{"formula": "Ca6AuSb2", "case": "(10-10)-cut slab, film thickness ~14 Å, plane indexed on the ordered lattice, Ba replacing the outermost Ca atoms", "xc": "v2-sregTM", "density of states N(E) averaged over approximately E_F ± 0.2 eV [states/eV per atom]": 0.541}
{"formula": "Fe2Co4CGe2", "case": "(101) film, about 12 Å thick ({111} on the underlying cubic axes)", "xc": "PBEsol", "remark": "doubtful", "density of states N(E) averaged over approximately E_F ± 0.2 eV [states/eV per atom]": 0.940, "spin polarisation in the vicinity of the Fermi level [%]": -16.73, "highest spin magnetic moment among all atomic sites [μ_B]": 2.051}
{"formula": "(100) tetragonal CaPtAl surface", "sg": "P4/nmm", "case": "4.2 Å thick", "xc": "HSE06", "remark": "doubtful", "density of states N(E) averaged over approximately E_F ± 0.2 eV [states/eV per atom]": 0.432}
{"formula": "NbRh2Zn", "sg": "I4/mmm", "xc": "MVS", "density of states N(E) averaged over approximately E_F ± 0.2 eV [states/eV per atom]": 0.378, "mean carrier speed at the Fermi energy [10⁵ m/s]": 5.539}
{"formula": "CrB-type VB", "sg": "Cmcm", "xc": "SCAN+rVV10", "density of states N(E) averaged over approximately E_F ± 0.2 eV [states/eV per atom]": 0.279, "mean carrier speed at the Fermi energy [10⁵ m/s]": 4.130}
{"formula": "(110) tetragonal TaCu2Zn3 surface", "sg": "P4/mmm", "case": "8.0 Å thick", "xc": "HSE06", "density of states N(E) averaged over approximately E_F ± 0.2 eV [states/eV per atom]": 0.358}
{"formula": "(10-10) hexagonal Ca2Pd6Ge3 surface", "sg": "P-62m", "case": "18.9 Å thick", "xc": "PBEsol", "density of states N(E) averaged over approximately E_F ± 0.2 eV [states/eV per atom]": 0.452}
{"formula": "Mg3Ga", "sg": "Pm-3m", "case": "(311) surface, 11.7 Å film", "xc": "r2SCAN", "density of states N(E) averaged over approximately E_F ± 0.2 eV [states/eV per atom]": 0.385}
{"formula": "LaNi2Zn5", "case": "(010)-cut slab, film thickness ~7 Å, plane indexed on the ordered lattice, Hg replacing the outermost Zn atoms", "xc": "SCAN+rVV10", "remark": "doubtful", "density of states N(E) averaged over approximately E_F ± 0.2 eV [states/eV per atom]": 0.578}
{"formula": "orthorhombic VW2Si6", "sg": "Immm", "xc": "r²SCAN+rVV10", "density of states N(E) averaged over approximately E_F ± 0.2 eV [states/eV per atom]": 0.286}
{"formula": "V3Al", "sg": "Fm-3m", "case": "(110) surface, 6.4 Å film", "xc": "MS-PBEl", "density of states N(E) averaged over approximately E_F ± 0.2 eV [states/eV per atom]": 1.040}
{"formula": "Ba2CaTaO6", "sg": "C2/m", "case": "(010) surface, 5.9 Å film", "xc": "PBEsol", "density of states N(E) averaged over approximately E_F ± 0.2 eV [states/eV per atom]": 0.968}
{"formula": "(110) monoclinic V4Mo5 surface", "sg": "C2/m", "case": "7.4 Å thick", "xc": "PBEsol", "density of states N(E) averaged over approximately E_F ± 0.2 eV [states/eV per atom]": 0.972}
{"formula": "(311) fluorite-type AuAl2 surface", "case": "12.7 Å thick", "xc": "PBEsol+D3", "density of states N(E) averaged over approximately E_F ± 0.2 eV [states/eV per atom]": 0.435}
{"formula": "(11-20) rhombohedral Cr2GaN surface", "sg": "R3m", "case": "8.5 Å thick", "xc": "HSE06", "density of states N(E) averaged over approximately E_F ± 0.2 eV [states/eV per atom]": 0.257, "spin polarisation in the vicinity of the Fermi level [%]": 16.56}
{"formula": "(001) monoclinic Ba4PdAu surface", "sg": "C2/c", "case": "12.7 Å thick", "xc": "HSE06", "density of states N(E) averaged over approximately E_F ± 0.2 eV [states/eV per atom]": 0.750}
{"formula": "Ti5WRu6", "case": "(001)-cut slab, approx. thickness: 13 Å, orientation: {110} (parent cubic basis), substitution: Ir for outermost Ru", "xc": "PBEsol", "density of states N(E) averaged over approximately E_F ± 0.2 eV [states/eV per atom]": 0.474}
{"formula": "(010) monoclinic AgAuS2 surface", "sg": "C2/m", "case": "5.4 Å thick", "xc": "r²SCAN+SOC", "density of states N(E) averaged over approximately E_F ± 0.2 eV [states/eV per atom]": 0.761}
{"formula": "(110) tetragonal TiWN surface", "sg": "I41md", "case": "8.9 Å thick", "xc": "v2-sregTM", "density of states N(E) averaged over approximately E_F ± 0.2 eV [states/eV per atom]": 0.751}
{"formula": "Heusler HfPd2Sn", "sg": "Fm-3m", "case": "(110) surface, 11.5 Å film", "xc": "PBEsol", "density of states N(E) averaged over approximately E_F ± 0.2 eV [states/eV per atom]": 0.629}
{"formula": "orthorhombic MnIr5", "sg": "Cmmm", "xc": "PBEsol", "density of states N(E) averaged over approximately E_F ± 0.2 eV [states/eV per atom]": 0.840, "spin polarisation in the vicinity of the Fermi level [%]": 22.77, "modulus of rigidity (Hill average) [GPa]": 224.7, "modulus of elasticity (Hill average) [GPa]": 552.8, "highest spin magnetic moment among all atomic sites [μ_B]": 2.334, "VRH Poisson's ratio": 0.230}
{"formula": "(10-10) hexagonal Nb2Co3Al surface", "sg": "P63/mmc", "case": "8.4 Å thick", "xc": "HSE06", "density of states N(E) averaged over approximately E_F ± 0.2 eV [states/eV per atom]": 0.611}
{"formula": "(111) cubic PdIn2 surface", "sg": "Fm-3m", "case": "18.3 Å thick", "xc": "HSE06", "remark": "doubtful", "density of states N(E) averaged over approximately E_F ± 0.2 eV [states/eV per atom]": 0.357}
{"formula": "(001) monoclinic Y3Te2S2 surface", "sg": "C2/m", "case": "14.4 Å thick", "xc": "HSE06", "density of states N(E) averaged over approximately E_F ± 0.2 eV [states/eV per atom]": 0.226}